| compound | space group | case | theory | electron affinity [eV] |
|---|---|---|---|---|
| orthorhombic AgSe2Y (001) | #19 | Se-terminated, with YAg, Se and Se beneath, from the bulk band edges | HSE | 4.21 |
| perovskite barium zirconium sulfide (010) | #62 | BaS-terminated, with S beneath, from the bulk band edges | HSE | 2.76 |
| monoclinic O6Si2Sn (11-1) | #15 | O-terminated, with Si beneath, from the bulk band edges | r²SCAN | 4.72 |
| ZnIn2SnSb4 | I-42m | (001) surface, ending in half a plane of Sb over ZnSn, from the bulk band edges | r²SCAN+rVV10 | 4.69 |
| AgIrF6 | R-3 | (11-20) surface, ending in F over F, from the bulk band edges | HSE | 7.26 |
| V3AsTe3 | P63/m | (11-20) surface, ending in Te over Te, VTe and V, from the bulk band edges | r²SCAN | 5.09 |
| monoclinic barium azide (Ba(N3)2) | #11 | (001)-oriented surface, N-terminated, with N, N and Ba beneath, from the bulk band edges | r²SCAN | 1.92 |
| Ca(H2SO4)2(HSO4)2 | P-1 | (001) surface, ending in HO over O, from the bulk band edges | r²SCAN+rVV10 | 1.74 |